{"compound": "Si31P", "space_group": "I-43m", "method": "r²SCAN", "bulk modulus [GPa]": 97}
{"compound": "ZrAu2Zn", "space_group": "Fm-3m", "method": "r²SCAN+rVV10", "bulk modulus [GPa]": 152}
{"compound": "cubic Zn16PoS15", "space_group": "#217", "method": "r²SCAN", "bulk modulus [GPa]": 75}